DFT results

We ran TM on Na2TiCrTe4 (space group P2/m) and found that its spin polarization ratio near the Fermi energy is 98.61 % and its largest on-site spin moment is 3.196 μ_B.
We ran BEEF-vdW on Sc3CoIn2 (space group P4/mmm) (-1.2% (110) biaxial strain) and found that its spin polarization ratio near the Fermi energy is -3.80 %, its largest on-site spin moment is 1.077 μ_B, its strain energy per atom is 2.832 meV atom⁻¹ and its average in-plane stress (tensile positive) is -1.854 GPa.
We ran PBEsol+U on Au2CrO2 (space group P-3m1) and found that its spin polarization ratio near the Fermi energy is 80.93 % and its largest on-site spin moment is 2.813 μ_B.
We ran GGA-PBEsol on FeIr7 (space group Fm-3m) (remark: not the ground state) and found that its spin polarization ratio near the Fermi energy is 26.01 %, its Voigt–Reuss–Hill shear modulus is 212.5 GPa, its Young's modulus E in the Hill approximation is 527.2 GPa, its elastic constant C11 is 554.9 GPa, its elastic constant C12 is 230.1 GPa and its elastic constant C44 is 254.4 GPa.
We ran WC on TiCoGe (space group P-62m) (+2.4% (0001) biaxial strain) and found that its spin polarization ratio near the Fermi energy is 11.59 % and its largest on-site spin moment is 0.416 μ_B.
We ran DFT-LDA on Bi3FeO (space group Pm-3m) (remark: not the ground state; doubtful) and found that its spin polarization ratio near the Fermi energy is -59.83 %.
We ran SCAN+rVV10 on Tl2VF6 (space group Fm-3m) (+1.6% uniaxial strain along [111], other dimensions held) and found that its spin polarization ratio near the Fermi energy is 100 % and its largest on-site spin moment is 1.008 μ_B.
When MnCoZn4 (space group P4/mmm) (-3% strain along the [100] axis, no transverse cell relaxation) is calculated with DFT-LDA (remark: doubtful), the spin polarization ratio near the Fermi energy is -14.24 %.